Computed values

| Compound | Space group | Method | Remark | Result |
|---|---|---|---|---|
| Nb4Mn6SiGe | P-3m1 | DFT (LDA) | doubtful: it includes the strain energy of another functional's geometry | ΔE_mix vs. P63/mmc Nb2Mn3Ge and P63/mmc Nb2Mn3Si 0.579 meV/atom |
| rhombohedral CdGa4Bi4S | R3m | PET-OMAD-S (machine-learned potential) | - | B0 42 GPa |